Compound, Space group, System, measured, Method, Remark, Result
Hf₂CSn MAX phase, -, "neutral Nᵢ, 32-atom supercell, referenced to the pure elements", -, PBEsol, doubtful, formation energy -0.04 eV
wurtzite GaN, P63mc, "(10-10) surface, 5.5 Å film", GaN (P63mc): ionisation energy 7.5 eV (p-type; sum of electron affinity and band gap), vdW-DF2, -, ionization potential 5.95 eV
AgCuCl₂(112̄0), P3m1, 7.9 Å thick film, -, PBE, -, surface energy 0.00 J/m²
Ti₂GaSi, -, "(010) film, ~10 Å thick, indexed on the ordered crystal's axes", -, MS2, "doubtful: a missing or small moment may come from starting with too little spin, or none", work function 4.32 eV